r²SCAN gives Ta3WNi4B4 (Pm) a magnetization M of 0.00 μB/atom.

r²SCAN+rVV10 gives defect chalcopyrite ZnGa2Se4 (I-4) a magnetization M of 0.00 μB/atom.